The S_N-Sc_Al associate in w-aluminum nitride (charge 0, spin 1/2, about Cs symmetry, nucleus: Al with 3 N at 1.85 to 1.87 Å and 1 S at 2.19 Å, 3.8 Å from the atom with the most spin) was studied in PBEsol on HSE06 geometries, where its quadrupole coupling constant CQ(²⁷Al) equals 9.52 MHz and its N↑ − N↓ in the atom's Voronoi cell equals 0.024 electrons. The Hf_Al-Hf_Al associate in alpha-aluminum oxide (charge 0, spin 1, about Ci symmetry, nucleus: Al with 6 O at 1.84 to 2.01 Å, 3.57 Å from the atom with the most spin, mean of 2 alike) was studied in HSE (remark: the ground state is unsure), where its quadrupole coupling constant CQ(²⁷Al) equals -4.81 MHz, its EFG asymmetry (Vxx − Vyy)/Vzz equals 0.39, its N↑ − N↓ in the atom's Voronoi cell equals 0.003 electrons, its local s-channel spin population (PAW-sphere projection) equals 0.001 electrons, its integrated p spin density inside the atomic PAW sphere equals 0.001 electrons and its Nd↑ − Nd↓ in the atom's PAW sphere equals 0.001 electrons.